Computed values

vdW-DF run on ScFeGe (I4/mmm) finished: net magnetic moment μ = 0.07 Bohr magnetons per atom